First-principles data

## MnNi₂Cl₆, freestanding sheet
hybrid DFT (HSE06) results
CBM depth below vacuum: 3.9 eV